{"compound": "ScRhZn2Cd2", "space_group": "Imm2", "method": "HSE12", "remark": "doubtful: it includes the strain energy of another functional's geometry", "ΔH_mix relative to ScRhZn4 (F-43m) and ScRhCd4 (F-43m) [meV atom⁻¹]": 44.19}
{"compound": "ScRhZnCd3", "space_group": "No. 160", "method": "SCAN", "remark": "doubtful: it includes the strain energy of another functional's geometry", "ΔH_mix relative to ScRhZn4 (F-43m) and ScRhCd4 (F-43m) [meV atom⁻¹]": 35.85}